Simulation summary

cerium monocarbide (space group Fm$\bar{3}$m); r2SCAN; formation enthalpy: -0.20 eV per atom
RhAu2Hg2Cd3 (space group C2/m); PBEsol; formation enthalpy: -0.07 eV per atom
TiWC$_{2}$ (space group P6$_{3}$/mmc); r2SCAN; formation enthalpy: -0.60 eV per atom
TlSbO$_{3}$ (space group R$\bar{3}$); rev-vdW-DF2; formation enthalpy: -1.32 eV per atom